Simulation summary

Fr$_2$RbCoF$_6$ [Fm$\bar{3}$m, #225] | r2SCAN+U | theoretical density: 5.88 g/cc | energy relative to competing phases: -38 meV/atom
Li$_2$AuSb [F$\bar{4}$3m, #216] | GGA-PBE | theoretical density: 7.66 g/cc | energy relative to competing phases: -49 meV/atom | cohesive energy (E$_{coh}$): 2.78 eV/atom | Fermi-level density of states: 0.08 per eV per atom
TbB$_2$ [P6/mmm, #191] | GGA-PBE (remark: 4f levels left out) | calculated band gap: 0.0 eV
KBa$_2$Tl [Fm$\bar{3}$m, #225] | r²SCAN | theoretical density: 4.84 g/cc | energy relative to competing phases: 146 meV/atom | cohesive energy (E$_{coh}$): 1.91 eV/atom | Fermi-level density of states: 0.65 per eV per atom